Calculated properties

- uranium(V,VI) oxide (space group Cmmm), initialized in the C222 phase: PBEsol+U+SOC (remark: doubtful: it includes the strain energy of another functional's geometry) ΔE (vs. Cmmm phase) -0.86 meV per atom